Simulation summary

| crystal | symmetry | case | theory | result |
|---|---|---|---|---|
| orthorhombic Sn7PbO16 | No. 69 | wavelength: 355, thickness: 2000, diameter: 50, bias: 3, gap: HSE06, bands: semilocal | HSE06, with r²SCAN's spin-orbit correction | computed energy gap of the photodiode's absorbing layer 2.43 eV |
| (01-12) rhombohedral Zn17Th2 surface | No. 166 | - | DFT-r2SCAN | surface formation energy 1.33 J/m2 |
| orthorhombic SnSc2Te4 | No. 62 | - | DFT-HSE06 | net magnetization 0.00 μB per atom |
| orthorhombic Sr2Tl2O5 | No. 36 | - | DFT-HSE06 | computed E_g^dir 2.57 eV |
| trigonal Zn2Ni3Li | No. 164 | - | DFT-r2SCAN | bulk elastic modulus 142 GPa |
| tetragonal CuW8Ta5 | No. 123 | - | Meep, on r²SCAN | extinction ratio of the wire-grid polariser at a wavelength of 365 nm 37.6 dB; wire-grid polarizer transmittance at 365 nm 64 % |
| rhombohedral AuIrBa6 | No. 146 | element: Ir | r²SCAN, calibrated | IS (¹⁹³Ir) 3.22 mm/s |
| tetragonal BO | No. 122 | - | DFT-r2SCAN | frequency of the highest optical mode at q = 0 neglecting LO–TO splitting 1457 1/cm |